Q: What does LDA give for perovskite SrHfO3 with 1 La and 1 K co-substituted on the Sr site in 8 formula units (cell relaxed to zero stress, most favorable configuration found, in space group Pm, pseudocubic coordinate system with a ≤ b ≤ c) (remark: the same calculation in PBEsol on the r2SCAN+rVV10 structure missed its lab check)?
A: The ion-clamped dielectric constant in the a direction is 4.48, the bb component of the electronic dielectric tensor is 4.50 and the ε∞ (E ∥ c) is 4.52.

Q: What does HSE06 (partly with r²SCAN force constants) + T-matrix and Boltzmann transport give for barium on the carbon site in 4H-SiC (polytype 4H, C h-site, defect charge +2, spin 2S = 2, no carrier-phonon scattering, N_def = 1×10²⁰ cm⁻³, orientational average) (remark: the same calculation in r2SCAN missed its lab check on dopants that give free carriers; the defect's scattering is probably a little low; leaves out scattering by the defect's spin or reorientation; from a small supercell, whose images affect the defect strongly)?
A: The lattice contribution to the thermal conductivity at 200 K is 178 W/(m·K), the lattice contribution to the thermal conductivity at 400 K is 111 W/(m·K) and the lattice contribution to the thermal conductivity at 600 K is 84.1 W/(m·K).

Q: What does HSE06 give for a defect pair of magnesium on the hafnium site and silicon on the hafnium site in polar orthorhombic HfO2 (space group Pca21) (charge -3, spin 1/2, about C1 symmetry, nucleus: Si with 3 O at 1.67 to 1.70 Å, part of the defect and with the most spin) (remark: the electron may be partly the host's own)?
A: The atomic spin population (Voronoi partitioning) is 0.608 electrons, the s-projected spin magnetization within the atom's PAW sphere is 0.171 electrons, the p-projected spin magnetization within the atom's PAW sphere is 0.173 electrons and the atomic d spin population ρd (PAW sphere) is 0.010 electrons.

Q: What does HSE06 give for a defect pair of magnesium on the aluminum site and zirconium on the aluminum site in sapphire (Al2O3) (charge +1, spin 1/2, about C1 symmetry, nucleus: O with 3 Al at 1.84 to 2.02 Å and 1 Mg at 2.37 Å, with the most spin)?
A: The ¹⁷O isotropic hyperfine coupling constant is -50.3 MHz, the uniaxial hyperfine constant b of the oxygen-17 nucleus (A∥ = a + 2b) is -96.6 MHz, the nuclear quadrupole coupling constant of ¹⁷O is -10.3 MHz, the quadrupolar asymmetry parameter ηQ is 0.31, the atomic spin population (Voronoi partitioning) is 0.609 electrons and the s-projected spin magnetization within the atom's PAW sphere is 0.011 electrons.

Q: What does r²SCAN+rVV10 give for Au_3/SiO2(101) (α-cristobalite, 2.4 OSiMe3 nm⁻², 2.4 OH nm⁻²) (lowest-energy 3D or upright configuration) (remark: may include a change of the surface itself; an atom lies within the surface)?
A: The shortest intracluster Au–Au distance is 2.52 Å, the nearest-neighbour distance to surface H is 2.01 Å, the net Bader charge of the cluster is -0.07 e, the net Hirshfeld spin moment of the cluster is 0.7 μ_B and the E_adh (vs. isolated cluster at its as-adsorbed geometry, positive if bound) is 1.80 eV.

Q: What does r²SCAN+rVV10 give for a shorted capacitor of polar (Pca21) Hf0.5Zr0.5O2 (111) between Ru(0001) electrodes (6 cation planes thick, ordered alloy, hcp Ru strained to fit the film, abrupt single-domain model, polarization counted from cubic fluorite, with Ge in place of all the outermost cations at its top interface, polarized toward the top interface) (remark: not checked against measurements; the film became distorted at an interface)?
A: The out-of-plane polarization at the film center normalized to the bulk value is 113 %.

Q: What does r²SCAN+rVV10 give for the band of the antisymmetric deformation of CH3 bonded to N (the higher in wavenumber of 2 such; 2 modes per cell) at the reacting site before the step NMe2* + H* → HNMe2 (earlier: HNMe2 dissociates at a bond to H) on bare Ir(111) (1.0 nm² cell) (remark: such values missed their lab check in r2SCAN+rVV10)?
A: The intensity-weighted mean harmonic frequency is 1463 1/cm and the ω_harm (D in place of H) is 1058 1/cm.

Task: estimate the r²SCAN result for an O atom (bonded to 2 Ga and 1 Zn; 2.99 Å from the defect) at an O vacancy with one H 3.6 Å away (charge -1; as H on metal; the missing O was bonded to 2 Ga and 1 Zn; the metals nearest to the vacant site are Ga at 1.5 Å, Ga at 1.6 Å, Zn at 2.1 Å, Ga at 3.2 Å and Ga at 3.2 Å) in non-crystalline Ga-Zn oxide of metal composition Ga:Zn = 2:1 (remark: such values missed their lab check; a learned potential made the glass; metals trap two of the electrons; includes a lasting rearrangement of the glass).
Answer: electric quadrupole coupling constant C_Q of the O-17 nucleus 4.68 MHz and ηQ 0.42

Q: What does r²SCAN give for vacancy-assisted titanium migration in NiSi2 (nickel silicide) (space group Fm-3m) (substitutional on the Ni site, paired with V_Ni)?
A: The Bader charge on Ti at the saddle point is 1.17 e, the m_Ti at the TS is 0 μ_B, the transition-state relaxation volume is 5.9 Å³, the closest Ti-Si contact in the saddle-point configuration is 2.44 Å and the closest Ti-Ni contact in the saddle-point configuration is 2.78 Å.

Q: What does HSE06 give for an O vacancy with added H near the interface of monoclinic HfO2(001) on amorphous SiO2 (at a depth of 2.0 Å in amorphous SiO2 from interface 1) (remark: one site in one model; the passivant doesn't stay bonded at the defect; includes a wider rearrangement of the stack; not checked against measurements)?
A: The binding energy (positive if bound) relative to interstitial H 3.2 Å into the amorphous SiO2 (Fermi level at the VBM of monoclinic HfO2) is -0.58 eV.

Task: estimate the HSE06 ΔSCF result for an O atom (bonded to 2 Ga at 1.81 to 1.88 Å and 1 Zn at 1.93 Å; 3.2 Å from the defect's centre; 5.6 Å into the amorphous InGa3Zn2O8 from the other interface) at an O vacancy with added N (charge -1; 6.2 Å into the amorphous InGa3Zn2O8 from the interface) in a stack of amorphous HfO2/amorphous InGa3Zn2O8 heterostructure (remark: atoms' shifts narrowly missed their lab check; one small model of the interface; includes a wider rearrangement of the stack).
Answer: core-level shift (CLS) of O 1s from its mean binding energy inside the pristine (defect-free) amorphous InGa3Zn2O8 -0.39 eV

Task: estimate the r²SCAN+rVV10 result for Y on Mg's site in Mg3CdTe4 (space group P-43m) (an ordered alloy).
Answer: distance between Y and its nearest neighbor Te in the +1 charge state 2.95 Å, Y off-site displacement, q = +1 0.02 Å, distance between Y and its nearest neighbor Te in the -1 charge state 2.98 Å and Y off-site displacement, q = -1 0.35 Å

Q: What does r²SCAN ΔSCF on r²SCAN+rVV10 geometries give for a Si atom (bonded to H and 3 Cl, and to N of the surface) of intact adsorbed SiHCl3 on bare β-Si3N4(0001) (coverage 0.67 per nm²) (remark: its lab check passed, but had no case like this; the surface is metastable, as it has a lower form; at best metastable, as a reacted form is lower; less sure, as electrons probably drifted into a level that the hole pulls down)?
A: The Si 2p3/2 BE (vs. E_vac of the adsorbate-free surface, one-point calibration to experiment) is 109.40 eV, the silicon 2p3/2 core-electron binding energy shift (ΔCEBE) from the same level in the substrate is 2.59 eV and the final-state component of the Si 2p3/2 CLS (referenced to the substrate line) is -0.18 eV.

Q: What does PW6B95-D3(BJ)//ωB97X-D3(BJ) give for the reaction of Ta(CH3O)2(CH3)Cl2 with CH3OH to form Ta(CH3O)3Cl2 and CH4 in the gas phase (remark: the same calculation in ωB97M-V missed its lab check on transition metals' reaction enthalpies)?
A: The 298 K reaction enthalpy is -154.1 kJ mol⁻¹.

Q: What does r²SCAN on r²SCAN+rVV10 geometries give for a C atom (in C10H9Ni; bonded to H and 2 C, and to 3 Mo of the surface) of reacted NiCp2 (split into C10H9Ni (on Mo) and H (on Mo)) on uncovered (110) face of molybdenum (adsorption density 0.89 nm⁻²) (remark: other products may be lower)?
A: The initial-state Bader charge of C (no core hole) is -0.39 e, the q_Bader(C) with the core hole (hole charge included) is -1.22 e and the adsorbate Bader electron gain in the core-hole state (overstates charge transfer) is 0.83.

Task: estimate the rev-vdW-DF2 result for *CHCHCCHCCH + *O → *CHCCHCCHC + *OH on Rh(100).
Answer: C-H separation at the saddle point for the dissociating bond 1.36 Å, length of the forming H-O bond in the transition state 1.24 Å, magnitude of the imaginary vibrational wavenumber at the saddle point, slab kept rigid 1429 1/cm, Bader charge on the adsorbate in the transition state (net) -1.31 e and ZPVE correction to the forward barrier height -0.10 eV

Task: estimate the GGA-PBEsol result for a 6-atom Pd cluster on W(110), with half a layer of O in threefold hollows (2×1) (lowest form found, unreacted with the surface) (remark: the same calculation in r2SCAN+rVV10 missed its lab check; a larger cell may hold a lower, longer shape; rests on an intact structure that is metastable against reacting with the surface; the flat form isn't level).
Answer: reaction energy for cluster(N) → cluster(N−1) + isolated adatom, all adsorbed 0.07 eV, energy to split into supported clusters of 4 and 2 atoms -0.46 eV and energy to split into supported clusters of 3 and 3 atoms -2.19 eV

Task: estimate the r²SCAN+rVV10 result for the etch step *Sn + *OH + HBr(g) → *Sn-Br + H2O(g) (HBr turning OH into H2O) on hydroxylated rutile SnO2(110), with 4.7 terminal OH and 4.7 bridging OH per nm² (1.29 nm² cell) (remark: sensitive to the slab's thickness; the saddle covers only a later part of the step).
Answer: ZPE(TS) − ZPE(separated reactants) 0.14 eV

Task: estimate the HSE06 result for ruthenium on the cadmium site in CdTe (cadmium telluride) (spin magnetic moments of 1 and 2 μB in charge states +1 and 0, respectively, metastable in charge state 0).
Answer: (+/0) charge transition level above the VBM 0.57 eV and (+/0) charge transition level below the CBM 0.94 eV

Q: What does r²SCAN+rVV10 give for a Ta atom (in C12H29N3Ta; bonded to 3 N, and to 2 O of the surface) of the adsorbed product of the step O-H* + Ta(NtBu)(NEt2)3 → O-Ta(NtBu)(NEt2)2* + HNEt2 on (0001)-oriented hexagonal La2O3 with a hydroxylated surface carrying 10.0 OH sites per nm² (adsorption density 0.83 nm⁻²) (remark: one of several forms of this termination; the surface is metastable, as it has a lower form; the product may have lower forms)?
A: The shortest Ta-N bond distance is 1.81 Å, the longest Ta–N bond length is 2.09 Å, the min. Ta-O bond length (to surface) is 1.92 Å, the longest adsorbate–surface Ta–O bond is 2.23 Å and the height z (z = 0 at the top heavy atom of the adsorbate-free surface) is 1.5 Å.

Task: estimate the RPBE on rescaled r²SCAN geometries result for the substitutional-interstitial Ir-H pair (Ir on the Cu site) in Cu (space group Fm-3m) (cell with 108 lattice sites, defect–defect distance 1.74 Å, 4 bridging host atoms, H 5-fold coordinated to Cu) (remark: not checked against measurements).
Answer: binding energy (positive for attraction) 0.196 eV

Task: estimate the HSE06 ΔSCF on r²SCAN geometries result for a defect pair of zinc on the gallium site and a fluorine interstitial defect in GaN (gallium nitride) (charge 0, atom: N with 1 F at 1.53 Å and 3 Ga at 1.94 to 2.00 Å, 1.5 Å from the defect) (remark: such values missed their lab check).
Answer: N 1s binding energy shift with respect to the pristine bulk 2.26 eV

Task: estimate the harmonic transition-state theory on rev-vdW-DF2 result for the reaction SiH(CH3)3* → Si(CH3)3* + H* on Ru(0001) precovered with 5.9 CH3 per nm² (1.02 nm² cell) (remark: this method missed its lab check on clean surfaces' barriers; any barrier to entering the layer is left out; may be too fast, as any rise to the separated fragments isn't counted).
Answer: log10 of the reactive sticking probability at 300 °C, assuming no blocking by the layer -2.8